Task: estimate the RPBE result for NaNi2GeO6 (C2/m) (compare: mixture).
Answer: RPBE equilibrium volume 12.80 A^3/atom, formation energy computed using the RPBE functional -1.075 eV per atom and highest RPBE on-site magnetic moment 0.38 Bohr magnetons

Q: What does r²SCAN give for RbNaSn2 (P2_1/c)?
A: The average volume per atom is 40.9 A^3/atom.

Q: What does r²SCAN+rVV10 give for KLi2(OH)3 (P2_1/m)?
A: The formation energy from the elements is -1.63 eV per atom.

Task: estimate the r²SCAN result for LiZr2Cu4 (R-3m).
Answer: formation energy from the elements -0.08 eV per atom

Task: estimate the PBE result for LiLaRh4B4 (F222).
Answer: theoretical density 6.90 g/cc, E_compound − E_competing phases 60 meV atom⁻¹, cohesive energy 5.91 eV per atom and total density of states (TDOS) at EF 0.21 per eV per atom

Q: What does the Bethe-Salpeter equation (on r²SCAN's bands) give for Rb2KLuBr6 (P2_1/c) (gap: HSE06)?
A: The BSE binding energy of the lowest singlet exciton is 1.776 eV, the energy of the first bright exciton relative to the lowest singlet exciton is 164 meV, the first bright exciton's total oscillator strength is 0.17 per nm³, the lowest bright exciton oscillator strength for optimally polarised light is 0.5 per nm³ and the singlet–triplet exchange splitting of the lowest exciton is 155.0 meV.

Q: What does PBE give for zirconium(IV) chloride (ZrCl4) (P2/c)?
A: The formation energy from the elements is -1.87 eV per atom.
As measured, ZrCl4 (monoclinic, P2/c) has a formation enthalpy of -979.8 kJ/mol (298 K).

Q: What does r²SCAN give for NiBe9 (R-3m)?
A: The shear modulus μ is 117 GPa and the Young's modulus is 274 GPa.

Task: estimate the HSE06 result for lithium stannate (Li2SnO3) (C2/m).
Answer: calculated direct gap Eg^dir 5.29 eV

Task: estimate the PBE result for LiCoF4 (P2_1/c).
Answer: formation energy from the elements -2.18 eV per atom

Task: estimate the r²SCAN result for Tm6O7Se2 (P-3m1).
Answer: formation energy from the elements -3.62 eV per atom

Task: estimate the r²SCAN result for RhVO4 (P-421m).
Answer: magnetization M 0.00 μ_B/atom

Task: estimate the r²SCAN result for InOsO4 (P2_1/c).
Answer: magnetization M 0.00 μ_B/atom

Task: estimate the r²SCAN linear response result for RbCoO2 (I-42d) (transition: Néel).
Answer: Weiss constant θ from linear-response Jij -1179 K, energy width of the spin-wave dispersion from a linear-response (LR) calculation 194 meV and magnon velocity from linear response 59.4 km s⁻¹

Q: What does r²SCAN+rVV10 give for Ni2Mn3V3O12 (P1)?
A: The formation energy from the elements is -2.18 eV per atom.

Q: What does PBE give for LaPtSb (P4/nmm)?
A: The magnetization M is 0.00 μ_B/atom.